| Compound | Case | Theory | Remark | Result |
|---|---|---|---|---|
| amorphous InGaZnO4 of low density (5.24 g/cm³) | In atom (bonded to 6 O; 3.98 Å from the defect) at an O vacancy holding two H (charge 0; as two H on metals; the missing O was bonded to 1 In, 1 Ga and 1 Zn; nearest metals Ga at 1.7 Å, Zn at 1.8 Å, In at 2.7 Å, Zn at 2.8 Å and In at 3.5 Å) | r2SCAN | not checked against measurements; a learned potential made the glass; with the core hole its sign may differ | In 1s XPS binding energy shift (initial-state approximation) referenced to the mean of all In sites in the defect-free film -0.17 eV; initial-state chemical shift of the In 1s XPS binding energy from the same atom's defect-free value -0.05 eV |
| dried amorphous SiO2, with strained, exposed Si and 1.4 free OH per nm² | surface Si atom (bonded to 4 O, and to N of the adsorbate; 1.4 Å below the adsorbate-free surface's top heavy atom) beside intact adsorbed SiMe2(NMe2)2, coverage 0.69 per nm² | r2SCAN+rVV10 | one small patch, and a learned potential made the glass; the surface is metastable, as it has a lower form | minimum Si–O bond length 1.72 angstrom; distance from Si to its farthest bonded O neighbor 1.74 angstrom; substrate–adsorbate bond distance d(Si–N) 1.95 angstrom |